DFT results

Within r²SCAN+rVV10, the reaction Se-Se + HCl → Se-Cl + H-Se of one molecule with one Se-Se bond in amorphous GeSe2 (at one 2.35 Å bond picked as typical, with the attacked Se bonded to 1 Se and 1 Ge, and the leaving Se to 1 Se and 1 Ge at an angle of 99° to the bond, before the molecule comes) (remark: a learned potential made the glass) is found to have a Bader charge of the attacked Se of -0.25 e and a Bader charge of the leaving Se of -0.20 e.